We ran r²SCAN on an O atom (bonded to 2 Ga and 1 Zn; 3.57 Å from the defect) at an O vacancy (charge 0; the missing O was bonded to 1 In and 2 Ga; nearest metals Ga at 1.5 Å, Ga at 1.6 Å, In at 2.3 Å, Zn at 3.1 Å and Ga at 3.4 Å) in amorphous In-Ga-Zn oxide (In:Ga:Zn = 1:1:2) (remark: not checked against measurements; a learned potential made the glass; with the core hole its sign may differ) and found that its O 1s binding energy shift without final-state effects, relative to the O average in the defect-free film is 0.02 eV and its O 1s binding energy shift without final-state effects, relative to the same atom in the absence of the defect is 0.00 eV.
We ran r²SCAN on an O atom (bonded to 3 In and 1 Zn; 2.57 Å from the defect) at interstitial H (charge -1; as H on metal; nearest metals In at 1.8 Å, In at 2.0 Å, In at 2.9 Å, In at 3.0 Å and Ga at 3.0 Å) in amorphous phase of In-Ga-Zn-O with 4:1:1 cation stoichiometry (remark: not checked against measurements; a learned potential made the glass; usually not the lowest form at this charge; without the cell's charged background, about 0.2 eV higher per unit of positive charge; with the core hole its sign may differ) and found that its O 1s binding energy shift without final-state effects, relative to the O average in the defect-free film is -0.15 eV and its O 1s binding energy shift without final-state effects, relative to the same atom in the absence of the defect is -0.08 eV.
We ran r²SCAN on an O atom (bonded to 1 Ga and 2 Zn; to 1 Ga and 3 Zn without the defect; 3.00 Å from the defect) at an O vacancy holding one H (charge +1; as H on metal; the missing O was bonded to 1 Ga and 2 Zn; nearest metals Zn at 1.9 Å, Ga at 1.9 Å, Zn at 2.3 Å, Zn at 3.5 Å and In at 3.6 Å) in amorphous phase of In-Ga-Zn-O with 1:1:4 cation stoichiometry (remark: not checked against measurements; a learned potential made the glass; without the cell's charged background, about 0.2 eV higher per unit of positive charge; with the core hole its sign may differ) and found that its O 1s binding energy shift without final-state effects, relative to the O average in the defect-free film is 0.32 eV and its O 1s binding energy shift without final-state effects, relative to the same atom in the absence of the defect is 0.09 eV.
When an O atom (bonded to 2 Ga and 1 Zn; 3.09 Å from the defect) at an O vacancy holding one H (charge +1; as H on metal; the missing O was bonded to 3 Ga; nearest metals Ga at 1.7 Å, Ga at 1.9 Å, Ga at 2.0 Å, Zn at 3.5 Å and Zn at 3.5 Å) in amorphous In-Ga-Zn oxide (In:Ga:Zn = 1:3:2) is calculated with r²SCAN (remark: not checked against measurements; a learned potential made the glass; without the cell's charged background, about 0.2 eV higher per unit of positive charge; with the core hole its sign may differ), the O 1s binding energy shift without final-state effects, relative to the O average in the defect-free film is 0.11 eV and the O 1s binding energy shift without final-state effects, relative to the same atom in the absence of the defect is -0.17 eV.